Formula & Symmetry & Method & E_f [eV/atom] \\
\hline
Sc2Ni2Zn3 & C2/m, monoclinic & r2SCAN & -0.45 \\
Mg2AgAl & Amm2, orthorhombic & r2SCAN & -0.09 \\
Fe3Zn4 & P63/m, hexagonal & r2SCAN & 0.02 \\
SrNi2Sn & Pmma, orthorhombic & r2SCAN & -0.28 \\
Rb2AgBrF8 & Immm, orthorhombic & r2SCAN & -1.83 \\
LaZnAl11O19 & P63mc, hexagonal & r2SCAN & -3.27 \\
BaNb2Xe5F22 & Fmmm, orthorhombic & r2SCAN & -2.10 \\
Ni2IrB & Cmcm, orthorhombic & r2SCAN & -0.18 \\
NaBiMnCl6 & P-31c, trigonal & r2SCAN+U+rVV10 & -1.52 \\
Ba2CuAu6Ga & R-3m, rhombohedral & r2SCAN & -0.53 \\
AgIrCl6 & C2, monoclinic & r2SCAN+rVV10 & -0.65 \\
V4Mn5Fe & P4/mmm, tetragonal & r2SCAN & -0.14 \\
Tl2AgScCl6 & R-3, rhombohedral & r2SCAN+rVV10 & -1.65 \\
ScCuBi2 & P4/nmm, tetragonal & r2SCAN & -0.26 \\
Ba(NH3)2Se2 & P-1, triclinic & r2SCAN+rVV10 & -0.70 \\
ScSb2 & Pnma, orthorhombic & r2SCAN & -0.66 \\